| Formula | Space group | System | Method | Remark | Ballistic conductance (Fermi level shifted by -0.2 eV) [G₀] | Ballistic conductance (Fermi level shifted by -0.1 eV) [G₀] | Ballistic conductance (Fermi level shifted by +0.1 eV) [G₀] | Ballistic conductance (Fermi level shifted by +0.2 eV) [G₀] |
|---|---|---|---|---|---|---|---|---|
| Ta2N | P-3m1 | free-standing 0.65 nm diameter [0001] nanowire, 12 atoms per repeat, as Ta8N4, 300 K, current along the wire | PBEsol + non-self-consistent spin-orbit coupling on rescaled r²SCAN geometries | not checked against measurements; run without spin, though it may be magnetic | 1.24 | 1.02 | 1.31 | 2.01 |